First-principles data

HSE06//r²SCAN+rVV10 predicts that the removal of one surface atom as SiBr(g) on Si(111), with one H on each top Si atom, after replacing 7.8 H per nm² by Br (1.15 nm² cell) (remark: not checked against measurements; an upper bound) has a minimum removal energy over the sites sampled, any ligands coming from the surface of 5.94 eV.